DFT results

Within r²SCAN+rVV10, HgBr2 in P42/mnm is found to have a formation enthalpy of -0.51 eV/atom. As measured, HgBr2 (Cmc21) has a formation enthalpy of -40.5 kcal/mol (298 K).
Within r2SCAN, LiMg2Pd2Sb2 in P-4m2 is found to have a formation enthalpy of -0.67 eV/atom.
NbNS in Pmmn was studied in r²SCAN+rVV10, where its formation enthalpy equals -1.06 eV/atom.
Al2CF2 in I-4m2 was studied in r²SCAN+D4, where its formation enthalpy equals -1.96 eV/atom.
Within optB86b-vdW, TlSiP in P-3m1 is found to have a formation enthalpy of -0.08 eV/atom.
Within r2SCAN, Fe3Ti in Fm-3m is found to have a formation enthalpy of -0.12 eV/atom.
Within r2SCAN, Ni4P5S3 in R3 is found to have a formation enthalpy of -0.41 eV/atom.
Within r²SCAN+rVV10, Y2Ni2I in P63/mmc is found to have a formation enthalpy of -0.72 eV/atom.